A Sb-on-Ir substitution in IrSn (space group P-3m1) (1 in every 18 substituted) was studied in r²SCAN+SOC, where its density of states within about 0.4 eV of the Fermi energy equals 0.454 states/eV per atom.
Within r²SCAN+rVV10, NbOBrI2 (space group C2) is found to have an enthalpy of formation of -1.55 eV/atom.